Calculated properties

With rev-vdW-DF2, we obtain for an ordered monolayer of the alcohol C10H5F17O (R-OH → RO* + ½ H2, R = 1H,1H,2H,2H-perfluorodecyl) on Ir(111) (clean surface) (2.62 molecules per nm², 1 per cell) (remark: this kind of calculation missed its lab check; such changes were mostly too negative) a change in work function on coating of -0.31 eV.

With r2SCAN+rVV10 on rev-vdW-DF2 geometries, we obtain for an ordered monolayer of the phosphonic acid C6H6F9O3P (R-PO(OH)2 → RPO3H* + ½ H2, R = 1H,1H,2H,2H-perfluorohexyl) on Cu(100) (clean surface) (3.16 molecules per nm², 1 per cell) (remark: this kind of calculation missed its lab check; such changes were mostly too negative) a change in work function on coating of -0.42 eV.

Calculations on an ordered monolayer of the phosphonic acid C10H6F17O3P (R-PO(OH)2 → RPO3H* + ½ H2, R = 1H,1H,2H,2H-perfluorodecyl) on Pt(111) (clean surface) (3 molecules per nm², 1 per cell) with BEEF-vdW on rev-vdW-DF2 geometries (remark: this kind of calculation missed its lab check; such changes were mostly too negative) yield a change in work function on coating of 0.02 eV.

Calculations on an ordered monolayer of the amine C8H19N (R-NH2 → RNH2*, R = octyl) on bare Pd(111) (4.36 molecules per nm², 2 per cell) with rev-vdW-DF2 (remark: this kind of calculation missed its lab check; r2SCAN+rVV10's magnetism here may be an artefact; such changes were mostly too negative) yield a change in work function on coating of -2.94 eV.

With rev-vdW-DF2, we obtain for an ordered monolayer of the sulfonic acid C6H6O3S (R-SO3H → RSO3* + H*, R = phenyl, H* on a surface anion) on unmodified GaN (10-10) surface (2.43 molecules per nm², 2 per cell) (remark: this kind of calculation missed its lab check; such changes were mostly too negative) a change in work function on coating (the step in the vacuum level, with no band bending) of -0.61 eV.

Calculations on an ordered monolayer of the phosphonic acid C10H6F17O3P (R-PO(OH)2 → RPO3H* + ½ H2, R = 1H,1H,2H,2H-perfluorodecyl) on Al(111) (clean surface) (3.63 molecules per nm², 1 per cell) with BEEF-vdW on rev-vdW-DF2 geometries (remark: this kind of calculation missed its lab check; such changes were mostly too negative; a thicker slab binds a little more weakly) yield a change in work function on coating of 0.59 eV.

With optB88-vdW on rev-vdW-DF2 geometries, we obtain for an ordered monolayer of the phosphonic acid C18H39O3P (R-PO(OH)2 → RPO3H* + H*, R = octadecyl, H* on a surface anion) on bare RuO2(110) (3.4 molecules per nm², 2 per cell) (remark: this kind of calculation missed its lab check; r2SCAN+rVV10's magnetism here may be an artefact; such changes were mostly too negative; noisy by about 0.05 eV; a proton has passed between the heads, so the equation gives their average form; without spin, though the layer may be magnetic) a change in work function on coating of -0.53 eV.

Calculations on an ordered monolayer of the carboxylic acid C11H5F17O2 (R-COOH → RCOO* + H*, R = 1H,1H,2H,2H-perfluorodecyl, H* on a surface anion) on clean wurtzite ZnO(10-10) slab (1.99 molecules per nm², 1 per cell) with r2SCAN+rVV10 on rev-vdW-DF2 geometries (remark: this kind of calculation missed its lab check; such changes were mostly too negative) yield a change in work function on coating (the step in the vacuum level, with no band bending) of -0.31 eV.

Calculations on an ordered monolayer of the aminosilane C15H36N2Si (O-H* + R-SiMe2(NMe2) → O-SiMe2R* + HNMe2, R = 11-aminoundecyl) on (0001) plane of low quartz (α-SiO2) with a silanol number of 9.7 OH/nm² (all geminal) (3.25 molecules per nm², 2 per cell) with rev-vdW-DF2 (remark: this kind of calculation missed its lab check; such changes were mostly too negative) yield a change in work function on coating (the step in the vacuum level, with no band bending) of -0.93 eV.

With BEEF-vdW on rev-vdW-DF2 geometries, we obtain for an ordered monolayer of C6H6O (R-OH → RO* + ½ H2, R = phenyl) on Rh(111) (clean surface) (4.6 molecules per nm², 2 per cell) (remark: this kind of calculation missed its lab check; such changes were mostly too negative) a change in work function on coating of -1.23 eV.

With rev-vdW-DF2, we obtain for an ordered monolayer of the amine C10H6F17N (R-NH2 → RNH2*, R = 1H,1H,2H,2H-perfluorodecyl) on bare tetragonal SrTiO3(001), TiO2-ended (3.3 molecules per nm², 1 per cell) (remark: this kind of calculation missed its lab check; such changes were mostly too negative) a change in work function on coating (the step in the vacuum level, with no band bending) of -0.48 eV.

Calculations on an ordered monolayer of the alkyne C8H6 (R-C≡CH → RCC* + ½ H2, R = phenyl) on Ni(111) (clean surface) (4.81 molecules per nm², 2 per cell) with r2SCAN+rVV10 on rev-vdW-DF2 geometries (remark: this kind of calculation missed its lab check; such changes were mostly too negative) yield a change in work function on coating of -1.16 eV.

With optB88-vdW on rev-vdW-DF2 geometries, we obtain for an ordered monolayer of the amine C8H19N (R-NH2 → RNH2*, R = octyl) on bare Re(0001) (4.36 molecules per nm², 2 per cell) (remark: this kind of calculation missed its lab check; such changes were mostly too negative; noisy by about 0.05 eV) a change in work function on coating of -2.85 eV.

Calculations on an ordered monolayer of the amine C12H27N (R-NH2 → RNH2*, R = dodecyl) on bare α-Al2O3(1-102) (2.74 molecules per nm², 2 per cell) with r2SCAN+rVV10 on rev-vdW-DF2 geometries (remark: this kind of calculation missed its lab check; such changes were mostly too negative) yield a change in work function on coating (the step in the vacuum level, with no band bending) of -2.05 eV.

Calculations on an ordered monolayer of the phosphonic acid C4H11O3P (R-PO(OH)2 → RPO3H* + H*, R = butyl, H* on a surface anion) on clean rutile TiO2(110) (5.23 molecules per nm², 2 per cell) with optB88-vdW on rev-vdW-DF2 geometries (remark: this kind of calculation missed its lab check; sensitive to the slab's thickness; such changes were mostly too negative; not every molecule is bonded to the surface; protons moved, so the layer isn't quite the equation's product) yield a change in work function on coating (the step in the vacuum level, with no band bending) of -1.66 eV.

Calculations on an ordered monolayer of the phosphonic acid C4H11O3P (R-PO(OH)2 → RPO3H* + ½ H2, R = butyl) on unmodified TiC (100) surface (3.57 molecules per nm², 1 per cell) with optB88-vdW on rev-vdW-DF2 geometries (remark: this kind of calculation missed its lab check; such changes were mostly too negative; noisy by about 0.05 eV) yield a change in work function on coating of -0.16 eV.

Calculations on an ordered monolayer of the amine C6H7N (R-NH2 → RNH2*, R = phenyl) on unmodified MgO (100) surface (4.55 molecules per nm², 2 per cell) with r2SCAN+rVV10 on rev-vdW-DF2 geometries (remark: this kind of calculation missed its lab check; such changes were mostly too negative; not every molecule is bonded to the surface) yield a change in work function on coating (the step in the vacuum level, with no band bending) of -0.46 eV.

With optB88-vdW on rev-vdW-DF2 geometries, we obtain for an ordered monolayer of the aminosilane C10H17NSi (O-H* + R-SiMe2(NMe2) → O-SiMe2R* + HNMe2, R = phenyl) on 4H-SiC(0001) with one OH on every top-layer Si atom (2.44 molecules per nm², 1 per cell) (remark: this kind of calculation missed its lab check; on the hexagonally stacked one of this polytype's two terraces; such changes were mostly too negative; the uncoated slab has two close forms, which differ in work function) a change in work function on coating (the step in the vacuum level, with no band bending) of -0.18 eV.

Calculations on an ordered monolayer of the amine C8H19N (R-NH2 → RNH2*, R = octyl) on unmodified ZrN (100) surface (3.82 molecules per nm², 2 per cell) with r2SCAN+rVV10 on rev-vdW-DF2 geometries (remark: this kind of calculation missed its lab check; such changes were mostly too negative) yield a change in work function on coating of -1.20 eV.

Calculations on an ordered monolayer of the carboxylic acid C19H38O2 (R-COOH → RCOO* + ½ H2, R = octadecyl) on Co(0001) (clean surface) (4.76 molecules per nm², 1 per cell) with r2SCAN+rVV10 on rev-vdW-DF2 geometries (remark: this kind of calculation missed its lab check; such changes were mostly too negative) yield a change in work function on coating of -1.72 eV.